Calculated properties

r2SCAN+rVV10 run on KInZrBr6 (P-31c, trigonal) finished: mean Bader charge on potassium atoms = 0.86 e, mean Bader charge on indium atoms = 0.79 e, mean Bader charge on zirconium atoms = 2.26 e, mean Bader charge on bromine atoms = -0.65 e
DFT-r2SCAN run on Ti3V2Al3 (Immm) finished: mean Bader charge on titanium atoms = 0.81 e, mean Bader charge on vanadium atoms = -0.04 e, mean Bader charge on aluminum atoms = -0.78 e
DFT-r2SCAN run on CaPd2Sb (R-3m) finished: mean Bader charge on calcium atoms = 1.45 e, mean Bader charge on palladium atoms = -0.66 e, mean Bader charge on antimony atoms = -0.13 e
DFT-r2SCAN run on Ba2P2O7 (P1, triclinic) finished: mean Bader charge on barium atoms = 1.69 e, mean Bader charge on phosphorus atoms = 3.86 e, mean Bader charge on oxygen atoms = -1.59 e